Simulation summary

zinc-blende SnC in F-43m | DFT (r2SCAN) | density 6.74 g/cm³ | cohesive energy 4.66 eV/atom